Simulation summary

## perovskite CaTiO3 with 5 Sn for Ti in 8 formula units, one quasi-random cell, stress-free, space group P1, pseudocubic axes a ≤ b ≤ c
r²SCAN+rVV10 results
remark: not checked against measurements; includes local shifts around the defects
site-averaged Ti polar displacement δ_a: 0.058 Å
average polar shift of Ti in the b direction: 0.000 Å
average c-axis polar displacement of titanium atoms: 0.062 Å
P_ion (formal charges): 4.9 μC/cm2

## reaction Ru(C6H6)(chd)* → Ru(chd)* + C6H6* on Ru(0001) precovered with 10.1 H per nm², 1.59 nm² cell, chd: 1,3-cyclohexadiene
rev-vdW-DF2 results
remark: this method missed its lab check on clean surfaces' barriers; the search may have missed a lower arrangement of the layer; the path may rise further; only an estimate, as no saddle converged
reaction barrier measured from the adsorbed reactant: 0.78 eV

## gas-phase ion-pair formation e⁻ + MoO2(OMe) → MoO2⁻ + OCH3⁺ (rearranged) + e⁻
B2GP-PLYP-D3(BJ)//ωB97X-D3(BJ) results
remark: not checked against measurements
0 K thermochemical limit for the reaction: 9.84 eV

## amorphous 4:2:3 indium-gallium-zinc oxide, O atom (bonded to 1 In, 1 Ga and 2 Zn; 2.99 Å from the defect) at interstitial H (charge +1; as a hydroxyl; nearest metals Zn at 2.5 Å, Zn at 2.5 Å, In at 2.5 Å, Ga at 2.8 Å and Ga at 2.8 Å)
LAK on r²SCAN geometries results
remark: such values missed their lab check; a learned potential made the glass
¹⁷O C_Q: -0.24 MHz

## amorphous 1:1:2 indium-gallium-zinc oxide, O atom (bonded to 2 In and 2 Zn; 2.79 Å from the defect) at interstitial H (charge -1; as a hydroxyl; nearest metals Zn at 2.4 Å, Zn at 2.5 Å, In at 2.7 Å, Zn at 2.8 Å and Zn at 3.3 Å)
DFT-r2SCAN results
remark: not checked against measurements; a learned potential made the glass; metals trap two of the electrons, and in HSE06 such forms are almost never as stable as charge +1; includes a lasting rearrangement of the glass; without the cell's charged background, about 0.2 eV higher per unit of positive charge; with the core hole its sign may differ
O 1s XPS binding energy shift (initial-state approximation) referenced to the mean of all O sites in the defect-free film: 0.55 eV
O 1s BE shift (initial state only, same atom, defective minus pristine): 0.05 eV

## non-crystalline In-Ga oxide of metal composition In:Ga = 1:1, O atom (bonded to 3 In and 1 Ga; 3.03 Å from the defect) at interstitial H (charge -1; as H on metal; nearest metals In at 1.9 Å, In at 2.3 Å, In at 2.7 Å, In at 3.2 Å and Ga at 3.4 Å)
HSE06 on r²SCAN geometries results
remark: such values missed their lab check; a learned potential made the glass; usually not the lowest form at this charge
¹⁷O C_Q: 2.34 MHz

## electron-impact fragmentation of SnF(OH)₂ gas into the positive ion SnF(OH)⁺ and the negative ion OH⁻
B2GP-PLYP-D3(BJ)//ωB97X-D3(BJ) results
remark: not checked against measurements
0 K thermochemical limit for the reaction: 10.14 eV

## SrZnSb₂ [Pnma, #62], r2SCAN structure, axes b < c < a
HSE06 + Boltzmann transport with a constant relaxation time results
remark: the same calculation in r2SCAN missed its lab check on Hall coefficients for a constant mean free path; without dispersion, so weakly bound layers or chains may lie too far apart; its Fermi surface is small, so slight doping could change this greatly
normal Hall coefficient at 295 K (low field along a, negative for n-type conduction): 1260 ×10⁻¹⁰ m³/C
ordinary Hall coefficient R_0 at 295 K in a weak field parallel to b (negative for electron-like carriers): -255 ×10⁻¹⁰ m³/C
initial slope dρ_H/dB of the ordinary Hall resistivity at 295 K for B ∥ c (negative if electron-like): -96.4 ×10⁻¹⁰ m³/C
direction-averaged ordinary low-field Hall coefficient R_H at 295 K (negative for electrons): 303 ×10⁻¹⁰ m³/C